Computed values

transition-state theory on optB88-vdW//r2SCAN+rVV10 gives HfCl4 adsorbed on a full inhibitor layer of aniline (bound by aniline + OH* → C6H6N* + H2O; 4.2 per nm²), less one molecule per cell, on a-HfO2 slab with 6.7 surface OH per nm² (1.19 nm² surface unit cell) (remark: not checked against measurements; it binds more strongly between the inhibitors; one patch of a glass that a learned potential made; rates may be too high at low temperature; with estimated vibrations) a Arrhenius activation energy of molecular desorption (250 °C) of 0.82 eV, a log10 of the rate constant of molecular desorption in s⁻¹ (150 °C) of 8.4, a log10 of the rate constant of molecular desorption in s⁻¹ (250 °C) of 10.3 and a log10 of the rate constant of molecular desorption in s⁻¹ (350 °C) of 11.5.